Formula; Symmetry; Case; Method; Result
Bi2TiWO8; P2221; -; DFT (r2SCAN); enthalpy of formation -2.19 eV atom⁻¹
W2NiRu; P4/mmm; (110) surface, no spin; DFT (r2SCAN); specific surface energy 3.33 J m⁻²
RbTiO4H3 (0001); R-3; -; DFT (r2SCAN); specific surface energy 0.24 J m⁻²
PtNiTe4; P2/m; -; r2SCAN+rVV10; enthalpy of formation -0.33 eV atom⁻¹